crystal	system	functional	remark	intensity-weighted average harmonic wavenumber [cm-1]	harmonic wavenumber after deuteration (H → D) [cm-1]
α-cristobalite SiO2(101) with 4.9 single silanols per nm²	band of the C-C stretch of CH bonded to two C and Ru (mixed with the bend of CH bonded to two C and Ru; the higher in wavenumber of 2 such; 2 modes per cell) at the reacting site before the step O-Ru(C5H5)* + HCOOH → O-Ru(O2CH)* + CpH (earlier: RuCp2 binds at O-H and loses Cp as CpH), 1.6 nm² cell	r2SCAN+rVV10	such values missed their lab check in r2SCAN+rVV10	1370	1343